Computed values

[DFT-HSE06] Sr4SnPbS6 (C2, no. 5) (remark: doubtful: it includes the strain energy of another functional's geometry): mixing energy relative to Sr2SnS3 and Sr2PbS3 in the C2/c structure = 0.098 meV/atom